DFT results

compound; symmetry; case; functional; electronic density of states near the Fermi level (within about 0.2 eV) [states/eV per atom]
orthorhombic La₂Fe₂CoPtB₄; C222, No. 21; -; r2SCAN meta-GGA; 0.457
tetragonal Ru₂PtAl₃; P4/mmm, No. 123; external pressure of 20 GPa; PBEsol+SOC; 0.449